Simulation summary

| crystal | space group | system | method | remark | result |
|---|---|---|---|---|---|
| Sn3Ge2 | Cm | neutral Sn vacancy (site 2 of 6), 30-atom cell | DFT (PBE) | doubtful | net μ$_{spin}$ per cell 0.195 μB; maximum spin magnetic moment on a single atom 0.036 μB |
| monoclinic MnCu$_{5}$ | P2/m | (0 0 1) facet, d$_{slab}$ = 6.3 Å | DFT (PBEsol) | - | DOS near E$_{F}$ (about ±0.2 eV) 0.458 states/eV per atom; spin polarization ratio near the Fermi energy -22.00 %; maximum spin magnetic moment on a single atom 3.609 μB |